Calculated properties

- In4Ga2As3Sb3 [Pm], V_Sb^{0} (next to 2 Ga and 2 In), pure-element reservoirs, 24-atom supercell: LDA (remark: doubtful: it includes the strain energy of another functional's geometry) formation enthalpy 2.35 eV
- Y3Sc4InN8 [P-4m2], neutral N vacancy (site 4 of 4), 32-atom cell, from the pure elements: LDA (remark: doubtful: it includes the strain energy of another functional's geometry) formation enthalpy 2.98 eV
- Mg4Au5Al [P4/mmm], V_Au^{0} (site 1 of 3), pure-element reservoirs, 40-atom supercell: PET-OMat-S (machine-learned potential) formation enthalpy 1.28 eV
- V7Zn [R-3m], v_V^{0} (next to 13 V and 1 Zn), 32-atom host supercell, Zn-rich regime: r²SCAN formation enthalpy 2.99 eV
- YV4Cu3O12 [Im-3], neutral O vacancy, 40-atom cell, from the pure elements: r²SCAN formation enthalpy 4.08 eV
- Ba6PtS5 [C2/m], V_Ba^{0} (site 2 of 2), pure-element reservoirs, 36-atom supercell: r²SCAN formation enthalpy 7.76 eV
- La12AlSn3 [P4/mmm], Sn_i^{0}, pure-element reservoirs, 32-atom supercell: LDA (remark: doubtful: it includes the strain energy of another functional's geometry) formation enthalpy 0.82 eV
- Sr2Rh4Ga3Sn [P-4m2], Sn_Ga^{0} (5-fold site), pure-element reservoirs, 30-atom supercell: BLYP (remark: doubtful: it includes the strain energy of another functional's geometry) formation enthalpy 0.87 eV
- ordered Hf0.5Zr0.5Au [P4mm], Hf_Zr^{0}, pure-element reservoirs, 32-atom supercell: MACE-MPA-0 (machine-learned potential) formation enthalpy -0.08 eV
- HfNbPtS6 [P3m1], neutral Pt-on-S antisite (site 6 of 6), 36-atom cell, from the pure elements: r²SCAN+D3(BJ) formation enthalpy 2.41 eV
- SrPdTe [P-6m2], V_Te^{0} (site 2 of 2), pure-element reservoirs, 36-atom supercell: optB88-vdW (remark: doubtful: it includes the strain energy of another functional's geometry) formation enthalpy 2.40 eV
- Hf4InTe8 [R-3m], neutral Hf vacancy (site 1 of 2), 26-atom cell, from the pure elements: optB86b-vdW (remark: doubtful: it includes the strain energy of another functional's geometry) formation enthalpy 2.38 eV
- ordered W2.5Mo2.5Ge3 [P1], V_Ge^{0} (next to 5 Mo and 5 W), pure-element reservoirs, 32-atom supercell: r²SCAN+SOC (remark: doubtful: it includes the strain energy of another functional's geometry) formation enthalpy 1.79 eV
- Ti3Pd4Al [Pmma], Ti_Al^{0}, pure-element reservoirs, 32-atom supercell: SevenNet-l3i5 (machine-learned potential) formation enthalpy 0.65 eV
- Co2PtNi2Al3 [Cmmm], V_Ni^{0}, pure-element reservoirs, 32-atom supercell: GGA-PBEsol formation enthalpy 0.62 eV
- ordered Ta0.375Nb0.625P [Cm], P_Nb^{0} (site 2 of 5), pure-element reservoirs, 32-atom supercell: MACE-MPA-0 (machine-learned potential) formation enthalpy 3.23 eV
- ordered GaP0.25As0.75 [Cm], As_P^{0} (site 1 of 2), pure-element reservoirs, 32-atom supercell: r²SCAN formation enthalpy 0.11 eV
- Sr2TlSbO6 [R-3], V_Sr^{0}, pure-element reservoirs, 30-atom supercell: LDA (remark: doubtful: it includes the strain energy of another functional's geometry) formation enthalpy 9.90 eV
- NbMo2ReS8 [Imm2], neutral S vacancy (site 4 of 4), 24-atom cell, from the pure elements: rVV10 formation enthalpy 3.00 eV
- Nb2CrMn [P4/mmm], neutral Cr vacancy, 32-atom cell, from the pure elements: r²SCAN+rVV10 formation enthalpy 1.56 eV
- YGa3Al2 [P-3m1], neutral Ga vacancy (10-fold site), 36-atom cell, from the pure elements: HSE (remark: doubtful: it includes the strain energy of another functional's geometry) formation enthalpy 1.58 eV
- ordered VW0.5Mo0.5S4 [P3m1], v_S^{0} (site 6 of 8), pure-element reservoirs, 36-atom supercell: rVV10 formation enthalpy 3.20 eV
- ordered Ta0.2Nb0.8Mo [P4/mmm], Ta_Mo^{0} (site 3 of 3), pure-element reservoirs, 40-atom supercell: BEEF-vdW (remark: doubtful: it includes the strain energy of another functional's geometry) formation enthalpy 0.31 eV
- RuCo2Ni3Al6 [I4mm], V_Al^{0} (site 3 of 3), pure-element reservoirs, 24-atom supercell: PET-OMat-S (machine-learned potential) formation enthalpy 2.80 eV